- TiV2Si6 [C222]: DFT (PBEsol) formation energy -0.62 eV per atom
- Ta4MoPd [P4/mmm]: MACE-MPA-0 (machine-learned potential) formation energy -0.14 eV per atom